[r2SCAN] Ga3AsP2 (space group P3m1): electron density-of-states effective mass = 0.849 m₀, electron effective mass in the lightest direction = 0.23 m₀, electron effective mass in the heaviest direction = 0.44 m₀, interband spacing to the next-higher band at the electron band edge = 0.64 eV, valence-band DOS effective mass = 0.936 m₀, lowest hole effective mass in any crystal direction = 0.309 m₀
[r²SCAN+rVV10] CaHg2TiF6 (space group No. 225): calculated Eg = 1.44 eV
[r²SCAN, of the electrons alone, at long wavelengths] KTlO (space group No. 160): refractive index anisotropy (Δn) = 0.382, refractive index = 2.265
[r2SCAN] TaNbSn (space group No. 43): V/N = 19.1 A^3/atom